reactant-side complex (gas-phase ligand exchange, Ga(CH₃)₃ + SiCl(CH₃)₃ → Ga(CH₃)₂Cl + Si(CH₃)₄), S = 0 by ωB97X-D3(BJ) → entropy change from the isolated reactants at 298 K and 1 bar -152.8 J/(mol K), Hirshfeld partial charge summed over the first reactant's atoms -0.18 e
reactant complex of the gas-phase abstraction Al(CH3CH(CH3)O)(CH3)2 + CF3 → Al(CH3C(CH3)O)(CH3)2 + CHF3, spin multiplicity 2 by ωB97X-D3(BJ) → entropy change from the isolated reactants at 298 K and 1 bar -165.7 J/(mol K), Al–C bond length (additional bond between the reactants) 2.63 Å, Mayer bond index of the additional Al–C bond joining the two reactants 0.17, Hirshfeld partial charge summed over the first reactant's atoms -0.15 e, net spin population on the first reactant fragment 0.15